{"formula": "FePd5", "sg": "No. 65", "case": "face: (1 3 1)", "xc": "r²SCAN", "surface energy γ of the (131) face with its energetically favored termination [J/m^2]": 1.55, "work function of the most stable (131) termination [eV]": 5.14}